- a free-standing (-101) film of 8 cation layers cut from monoclinic (P21/c) Hf0.5Zr0.5O2, Hf and Zr in alternate planes, with 3 HCl taken up on each face per 35 Å² cell: one-shot HSE06 on r²SCAN+rVV10 orbitals and geometries (remark: not checked against measurements; sensitive to the arrangement of H; the k-mesh can miss a band edge) ionisation energy I (mean of top and bottom faces) 8.56 eV, EA (average of both surfaces) 3.71 eV, theoretical electronic band gap (counting any surface states) 4.84 eV
- a free-standing (110) film of 6 cation layers cut from tetragonal (P42/nmc) HfO2, indexed on a 3.6 × 3.6 × 5.2 Å cell, at -3% biaxial strain, bare: r²SCAN+rVV10 (remark: the same calculation in HSE06 missed its lab check; it may have no barrier to the lower form; only metastable; the k-mesh can miss a band edge) depth of the bulk valence band maximum below the average of the two surface vacuum levels 8.43 eV